{"formula": "Bi₂Te₃", "case": "2D sheet", "xc": "RPBE+D3", "ionization potential [eV]": 5.35}
{"formula": "InTe", "case": "2D sheet", "xc": "DFT-LDA", "calculated smallest direct gap [eV]": 1.480}
{"formula": "CoGe₂NiPd₂Si₂", "sg": "Pm", "case": "1 + 1 superlattice", "xc": "DFT (PBEsol)", "mean distance from Ni to its 10 nearest neighbours [Å]": 2.605, "mean distance from Co to its 10 nearest neighbours [Å]": 2.580}
{"formula": "zinc-blende GaSb", "measured": "Knoop hardness = 4.48 GPa (sphalerite, varies by 0.27 GPa with indenter orientation), longitudinal speed of sound = 4.3 km/s, transverse speed of sound = 2.52 km/s, Debye temperature = 267 K (sphalerite, 298 K)", "xc": "PET-OMAD-S (machine-learned potential)", "Vickers hardness (empirical estimate) [GPa]": 3.937, "longitudinal speed of sound in a polycrystal [km/s]": 3.852, "transverse speed of sound in a polycrystal [km/s]": 2.162, "elastic Debye temperature [K]": 234.5}
{"formula": "W3Re", "sg": "P42/mmc", "xc": "MACE-MPA-0 (machine-learned potential)", "formation energy [eV/atom]": 0.16}
{"formula": "CuGe₂Ni₂", "sg": "Pmma", "xc": "r2SCAN meta-GGA", "density of states within about 0.4 eV of the Fermi level [states/eV per atom]": 0.422}
{"formula": "SnTe₂Zn", "case": "2D sheet, two layers, turned 180°, Te over Te", "xc": "PBEsol+D3(BJ)", "remark": "doubtful", "electron affinity [eV]": 5.32}
{"formula": "SSnTe", "case": "2D sheet, two layers, parallel, Te over Te", "xc": "r2SCAN+D3(BJ)", "density of states within about 0.2 eV of the Fermi level [states/eV per atom]": 0.238, "binding energy of the two layers [J/m²]": 0.308}
{"formula": "MoSe₂", "case": "2D sheet, two layers, turned 180°, Se over Se", "xc": "PBE+D3(BJ)", "lattice constant a [Å]": 3.277, "mean distance to the nearest neighbour [Å]": 2.528, "height between the outermost atoms [Å]": 10.32, "spacing of the two layers' centres [Å]": 6.973}
{"formula": "GaSe", "case": "2D sheet, two layers, parallel, Se over Se", "xc": "PBE+D3(BJ)", "ionization potential [eV]": 5.57}
{"formula": "InS", "case": "sheet, two layers, turned 180°, S over In", "xc": "PBE+D3(BJ)", "ionization potential [eV]": 6.12}
{"formula": "HfTiTaNbN4", "sg": "P2/m", "case": "1 + 1 superlattice", "xc": "DFT (PBE)", "formation energy [eV/atom]": -1.46}
{"formula": "PtSe2", "case": "sheet, two layers, turned 180°, Se over Se", "xc": "PBE+rVV10L", "electron affinity [eV]": 4.55}
{"formula": "ordered GaSb₀.₅As₀.₅", "sg": "Pmn2₁", "case": "4 + 4 superlattice", "xc": "DFT (PBE)", "volume [Å³/atom]": 26.9}
{"formula": "Mg₃SSe₅Zn₃", "sg": "Cm", "case": "2 + 2 superlattice", "xc": "HSE06@PBE", "calculated band gap [eV]": 2.75}
{"formula": "ordered Si₀.₅Ge₀.₅", "sg": "Pmma", "case": "2 + 2 superlattice", "xc": "GFN1-xTB (tight binding)", "volume [Å³/atom]": 23.1}
{"formula": "Co₂PdPt", "sg": "C2/m", "xc": "DFT (PBEsol)", "calculated band gap [eV]": 0.00}
{"formula": "ordered AlP₀.₇₅As₀.₂₅", "sg": "Amm2", "xc": "GFN1-xTB (tight binding)", "shear modulus (Hill average) [GPa]": 35.75, "Young's modulus (Hill average) [GPa]": 91.61, "highest zone-centre vibration of the computed cell [cm⁻¹]": 384.5, "Poisson's ratio (Hill average)": 0.281, "Vickers hardness (empirical estimate) [GPa]": 5.399, "longitudinal speed of sound in a polycrystal [km/s]": 6.629}
{"formula": "Ti4Si3Ge", "sg": "Pmmm", "xc": "MS2", "remark": "doubtful: it includes the strain energy of another functional's geometry", "formation energy [eV/atom]": -0.47}
{"formula": "GeC", "case": "sheet", "xc": "rev-vdW-DF2", "electron affinity [eV]": 2.96}
{"formula": "Hf₂OS", "sg": "P6̄m2", "xc": "MACE-MPA-0+D3(BJ) (machine-learned potential)", "shear modulus (Hill average) [GPa]": 39.85, "Young's modulus (Hill average) [GPa]": 110.2, "elastic constant C11 [GPa]": 279.1, "elastic constant C12 [GPa]": 63.67, "elastic constant C13 [GPa]": 104.2, "elastic constant C33 [GPa]": 312.0}
{"formula": "InSe", "case": "2D sheet, two layers, turned 180°, Se over In", "xc": "HSE06 hybrid DFT", "calculated smallest direct gap [eV]": 1.851}
{"formula": "C₂N₂Nb₃Ta", "sg": "Pmm2", "case": "2 + 2 superlattice", "xc": "DFT (PBE)", "formation energy [eV/atom]": -0.83}
{"formula": "BrClN₂Th₂", "sg": "P4mm", "case": "1 + 1 superlattice", "xc": "DFT-LDA", "electron effective mass [m_e]": 0.71}
{"formula": "ordered In₀.₅Ga₀.₅S", "case": "2D sheet, two layers, turned 180°, S over Ga", "xc": "PBE+D3(BJ)", "lattice constant a [Å]": 3.722, "mean distance to the nearest neighbour [Å]": 2.443, "height between the outermost atoms [Å]": 12.89, "spacing of the two layers' centres [Å]": 7.949}
{"formula": "SeTeW", "case": "2D sheet", "xc": "HSE06@PBE", "remark": "doubtful", "ionization potential [eV]": 5.45}
{"formula": "beta-Si₂Sr", "sg": "I4₁/amd", "xc": "r2SCAN meta-GGA", "density of states within about 0.4 eV of the Fermi level [states/eV per atom]": 0.281}